Calculated properties

Nb3Au2 (I4/mmm) was studied in DFT-HSE06 (remark: without LO-TO splitting), where its highest optical phonon frequency at Γ equals 254 1/cm.